| Crystal | Case | Theory | Remark | Infrared intensity (per cell, field normal to the surface) [km/mol] |
|---|---|---|---|---|
| α-cristobalite SiO2(101) slab bearing 4.9 single silanols (≡Si-OH) per square nanometer of surface | band of the bend of OH bonded to Mo (the higher in wavenumber of 2 such; one mode per cell) at the reacting site after the step O-MoCl3(OH)* + H2O → O-MoCl2(OH)2* + HCl (earlier: MoCl5 binds at O-H and loses Cl as HCl, then H2O replaces the grafted group's Cl with OH, releasing HCl), slab model with a cell area of 1.6 nm² | rev-vdW-DF2 | not checked against measurements; the product may have lower forms | 0.1 |